Task: estimate the PBEsol result for Mn₂SeTe [#59] (+2% biaxial strain in the (001) plane) (remark: not the ground state).
Answer: volume 20.2 Å³/atom

Task: estimate the r2SCAN result for bixbyite indium(III) oxide (-0.75% biaxial strain in the (111) plane).
Answer: elastic strain energy 1.358 meV per atom and average of the two in-plane principal stresses (tension taken as positive) -1.971 GPa

Q: What does MACE-MPA-0 (machine-learned potential) give for V6MnCo [Cmmm] (Cmmm order)?
A: The E_form is -0.13 eV/atom.

Task: estimate the PET-MAD-S 1.6+D3(BJ) (machine-learned potential) result for Cs3KAg2P2 [Pm].
Answer: volume 32.3 Å³/atom

Q: What does r2SCAN+rVV10 give for AgCu₂₁Ir₂ [#10]?
A: The density of states within about 0.4 eV of the Fermi energy is 0.433 states/eV per atom.

Task: estimate the r2SCAN result for AlNiSn [#216].
Answer: B0 118 GPa

Task: estimate the vdW-DF-cx result for Mo₄NbW [#65].
Answer: density of states within about 0.2 eV of the Fermi energy 0.507 states/eV per atom

Q: What does r2SCAN give for Mn₄RhTa₅ [#123]?
A: The B0 is 252 GPa.

Q: What does PBEsol give for LiS₃Ta [#62] (+3% biaxial strain in the (010) plane)?
A: The harmonic mean of the directional hole effective masses is 0.753 m_e, the elastic strain energy is 11.55 meV per atom and the average of the two in-plane principal stresses (tension taken as positive) is 3.454 GPa.

Q: What does LDA give for AlPd₂Sr₂ [#43] (+2% biaxial strain in the (001) plane, other dimensions held)?
A: The density of states within about 0.2 eV of the Fermi energy is 0.557 states/eV per atom.

Q: What does HSE06+D3 give for C₁₆H₂₈CuN₂O₂ [#15] (-1.5% biaxial strain in the (100) plane)?
A: The lattice parameter a is 11.08 Å, the b is 9.611 Å, the unit cell dimension c is 15.79 Å, the calculated density is 1.365 g/cm³, the average nearest-neighbor distance ⟨dNN⟩ is 1.140 Å and the smallest first-neighbour distance of carbon is 1.079 Å.

Task: estimate the MACE-MPA-0 (machine-learned potential) result for B20 CrGe [P213] (-1% biaxial strain in the (001) plane).
Answer: elastic strain energy 2.512 meV per atom and average of the two in-plane principal stresses (tension taken as positive) -2.963 GPa

Q: What does MACE-MPA-0 (machine-learned potential) give for Ru₂WZn [#225]?
A: The volume is 14.4 Å³/atom.

Task: estimate the mBEEF result for AuB₄Mg [#191].
Answer: E_form 0.24 eV/atom

Task: estimate the PET-OMat-S (machine-learned potential) result for Ta4ReWMnFe [Pmm2].
Answer: G_VRH 103.7 GPa, aggregate Young's modulus Y (VRH) 271.6 GPa, Poisson's ratio (Voigt–Reuss–Hill average) 0.309, vL (polycrystal) 4.843 km/s, isotropic aggregate VS 2.546 km/s and Debye temperature from elastic wave velocities 339.1 K

Task: estimate the r2SCAN+SOC result for Y4Pt3Ga [Pmm2] (-2% biaxial strain in the (001) plane).
Answer: density of states within about 0.2 eV of the Fermi energy 0.678 states/eV per atom

Task: estimate the PET-OMat-S (machine-learned potential) result for Co2Pt3Ni3 [Cm].
Answer: volume 12.9 Å³/atom

Task: estimate the LDA result for HgPb₄SeTe₄ [#107].
Answer: density of states within about 0.2 eV of the Fermi energy 0.316 states/eV per atom

Q: What does PBEsol give for GaInSb₂ [#65]?
A: The E_form is 0.09 eV/atom.

Task: estimate the HLE16 result for SrCaNi4F12 [C2/m].
Answer: net magnetic moment μ 0.44 Bohr magnetons per atom

Q: What does LDA give for Al₂MgSe₄ [#39]?
A: The harmonic mean of the directional hole effective masses is 1.302 m_e.

Task: estimate the r2SCAN result for CuFe₃Pt₄ [#123].
Answer: B0 215 GPa

Q: What does HSE06 give for CrIr₇ [#225] (-1.5% biaxial strain in the (111) plane)?
A: The computed band-gap energy is 0.00 eV.

Q: What does PBEsol give for Mg2GaBiO6 [R3]?
A: The B0 is 155 GPa.